First-principles data

compound; symmetry; system; method; result
Sn3SeS2(031) surface; #62; -; r2SCAN+rVV10; surface energy per unit area 0.4 J m-2
stishovite (SiO2); -; temperature: 300, bands: hse06, carriers: electrons, doping: 19; perturbation theory (r2SCAN); electronic contribution to the dielectric constant as entered in AMSET 3.3
IrNiY2(331) surface; #225; non-spin-polarized; r2SCAN meta-GGA; vacuum work function 3.1 eV
α-Co; #194; -; r2SCAN, with independent particles; "extinction coefficient κ of the film at a wavelength of 193 nm 1.42; film RI at 193 nm 1.11; thickness for OD 3 at 193 nm 78 nm"
PbPtNb6; #200; -; r2SCAN meta-GGA; magnetic moment 0.0 μB per atom
Ti3CN2; #12; -; r2SCAN meta-GGA; "theoretical density 5.25 g/cm³; energy relative to competing phases -1 meV atom⁻¹; cohesive energy Ec 6.86 eV atom⁻¹; Fermi-level density of states 0.33 per eV per atom"
Al2Ga2InSb5; #5; -; r2SCAN+rVV10; calculated smallest direct gap 1.04 eV
Zn5HgSe3S3; #25; -; r2SCAN meta-GGA; bulk modulus B 67 GPa
Sr4Ni3O9; P321; no spin; r2SCAN+U; "theoretical density 5.58 g/cm³; Fermi-level density of states 1.149 per eV per atom"
KNbTe2; R3m; -; DD-RSH-CAM with spin-orbit coupling; calculated E_gap 0.9 eV
AuIrDy2(110) surface; #225; -; r2SCAN meta-GGA; surface energy per unit area 1.1 J m-2
Ir4RhLi5; #187; -; r2SCAN+rVV10; "spin polarization P of the electric current (P < 0 for minority spin) 4 %; rms Fermi velocity 6.69 10⁵ m/s; minimum directional plasma frequency 0.10 eV; ρ0λ 8.0 10⁻¹⁶ Ω m²; product of bulk resistivity and mean free path along the most favourable axis 5.4 10⁻¹⁶ Ω m²; maximum plasma frequency over all directions 8.78 eV"